Ir₄Sc₂Mg₂B in I4/mmm
functional: r²SCAN
lattice constant a: 6.023 Å
lattice constant c: 7.525 Å

NiCo₄ in C2/m
functional: PBEsol
lattice constant a: 8.121 Å
lattice constant b: 2.439 Å
lattice constant c: 6.000 Å
density: 9.439 g/cm³
mean distance to the nearest neighbour: 2.436 Å
β of the conventional cell: 119.3 °

IrRuLaP₂ in I4̄m2
functional: r²SCAN
lattice constant a: 3.971 Å
lattice constant c: 11.44 Å
density: 9.103 g/cm³
mean distance to the nearest neighbour: 2.517 Å
mean distance from P to its 4 nearest neighbours: 2.334 Å

MnFeNi2 in Pmmm
functional: PBEsol
remark: not the ground state
lattice constant a: 2.444 Å
lattice constant b: 3.550 Å
lattice constant c: 4.900 Å
density: 8.914 g/cm³
mean distance to the nearest neighbour: 2.444 Å
shortest distance between two atoms: 2.444 Å

ZnHg₂Te₃ in P3m1, point defect In_Hg (site 1 of 2), 1 out of 8
functional: r²SCAN
lattice constant a: 4.564 Å
lattice constant c: 11.18 Å
mean distance from the doped site to its 4 nearest neighbours: 2.841 Å
change in volume per atom: 1.492 %

Pb₃O₄ in P4₂/mbc, point defect Hf_Pb (6-fold site), 1 out of 12
functional: HSE06
lattice constant a: 8.940 Å
lattice constant c: 6.560 Å
mean distance from the doped site to its 6 nearest neighbours: 2.104 Å
change in volume per atom: -0.869 %

tetragonal SrTiO3 in I4/mcm, Gd substituting for Sr, 1 in 8
functional: PBEsol
lattice constant a: 5.473 Å
lattice constant c: 7.832 Å
mean distance from the doped site to its 12 nearest neighbours: 2.682 Å
change in volume per atom: -0.635 %

ordered Cd₀.₆₂₅Hg₀.₃₇₅Te in P4̄, point defect S_Te (next to 2 Cd and 2 Hg), with 6.25% sulfur
functional: HSE06
lattice constant a: 6.526 Å
lattice constant c: 13.02 Å
mean distance from the doped site to its 4 nearest neighbours: 2.618 Å
change in volume per atom: -1.916 %

Cr₂Se₂ClI in Pmm2
functional: r²SCAN+rVV10
lattice constant a: 3.649 Å
lattice constant b: 5.018 Å
lattice constant c: 7.975 Å
density: 4.824 g/cm³
mean distance to the nearest neighbour: 2.507 Å
mean spacing of the layers: 7.975 Å

La2BiS in R-3m, Se substituting for S, 14.3% Se
functional: r²SCAN
lattice constant a: 4.454 Å
lattice constant c: 21.79 Å
mean distance from the doped site to its 6 nearest neighbours: 3.109 Å
change in volume per atom: 0.781 %

NaTl3Br4 in Cmmm, Te substituting for Br (next to 2 Na and 4 Tl), 25% Te
functional: r²SCAN
lattice constant a: 9.356 Å
lattice constant b: 12.56 Å
lattice constant c: 4.663 Å
mean distance from the doped site to its 6 nearest neighbours: 3.248 Å
change in volume per atom: -1.554 %

Ag2GeS3 in Cc
functional: PBEsol
lattice constant a: 6.700 Å
lattice constant b: 12.09 Å
lattice constant c: 6.656 Å